BeCdP₄Sn₂ (space group I4̄, no. 82) was studied in HSE06, where its calculated band-gap energy equals 1.6 eV.